Task: estimate the r2SCAN meta-GGA result for Mn substituting for Si at the coincidence interface of C54 TiSi2(001) with Si-terminated 3C-SiC(111) (interfacial area of 0.59 nm² per solute, 3:7 surface-cell matching, rotated 10.7°, strains of 1.6% and 1% applied to SiC, a the shortest and c the longest lattice axis) (remark: not checked against measurements; an idealized interface, with no sites tried inside the SiC; includes a transfer of charge that parted faces wouldn't have).
Answer: FS segregation energy on the SiC side of the fracture with respect to substitutional solute in bulk TiSi2 (negative favors segregation) -0.94 eV

Q: What does r2SCAN meta-GGA give for Si substituting for Ti at the metastable form of the coincidence interface of C54 TiSi2(001) with N-terminated TiN(111) (one antisite atom per 1.38 nm², matched at 7:19 surface cells, rotated by 4.2°, TiN strained by -3.1% and -3.6%, with a the shortest axis and c the longest) (remark: not checked against measurements; an idealized interface, with no sites tried inside the TiN; the clean interface may be only metastable; the fracture surfaces are metastable; the host has moments that may be an artifact; the conductor would break within itself first)?
A: The E_seg^FS, antisite from bulk TiSi2 to the TiSi2 fracture surface (negative = binding) is -4.43 eV.

Q: What does r2SCAN meta-GGA give for Ti substituting for Si at the coincidence interface of C54 TiSi2(001) with Ta-terminated WC-type TaN(0001) (one antisite atom per 1.38 nm², matched at 7:19 surface cells, rotated by 4.2°, TaN strained by -1.2% and -1.8%, with a the shortest axis and c the longest) (remark: not checked against measurements; an idealized interface, with no sites tried inside the TaN; the host has moments that may be an artifact; the conductor would break within itself first)?
A: The free-surface segregation energy from a substitutional site in bulk TiSi2 (negative if bound) (antisite atom on the TaN fracture surface) is -0.68 eV.